Computed values

r2SCAN meta-GGA gives CoGa5U (P4/mmm) (+2% uniaxial strain along [001]) (remark: without LO-TO splitting) a highest zone-center phonon frequency of 260 cm⁻¹.
rVV10 gives C12Cl8AuN5O3 (C2) a lowest optical phonon at the zone centre (negative if imaginary) of 18.39 cm⁻¹.
r²SCAN+D3(BJ) predicts that CO2-I (at 6 GPa) has a computed band gap of 8.00 eV.
HSE06 hybrid DFT gives CdMgO6Sn2 (R3) a volume of 12.1 Å³ per atom.
HSE06 hybrid DFT predicts that AuSeTl (Cmcm) has a computed smallest direct gap of 1.115 eV.
DFT-LDA gives Al2Co5Ni (I4/mmm) (on the lattice of Fe2Co5Ni) (remark: doubtful) a magnetocrystalline anisotropy (positive for an easy axis) of 0.022 meV/atom, a magnetocrystalline anisotropy per volume (positive for an easy axis) of 0.354 MJ/m³ and an orbital moment of the most magnetic element of 0.032 μB.
PET-MAD-S 1.6 (machine-learned potential) predicts that Rh7Zn (Fm-3m) has a longitudinal speed of sound in a polycrystal of 5.827 km/s, a transverse speed of sound in a polycrystal of 3.316 km/s and an elastic Debye temperature of 459.4 K.
DFT (PBEsol) gives WNi7 (P-6m2) a shear modulus (Hill average) of 97.77 GPa, a Young's modulus (Hill average) of 259.8 GPa, an elastic constant C11 of 405.6 GPa, an elastic constant C12 of 193.3 GPa, an elastic constant C13 of 157.8 GPa and an elastic constant C33 of 444.0 GPa.
PET-OMat-S (machine-learned potential) predicts that CrI6Mn2 (C2/m) (remark: doubtful: it includes the strain energy of another functional's geometry) has a formation energy of -0.53 eV per atom.
r2SCAN meta-GGA predicts that Al3CeNi2 (P6/mmm) has a formation energy of -0.61 eV per atom.
r2SCAN meta-GGA predicts that AlBGa3Sb5 (R3m) has a formation energy of -0.02 eV per atom.
r²SCAN+D4 predicts that cubic NO2 (Im-3) has a median energy of the optical transitions of 5.792 eV.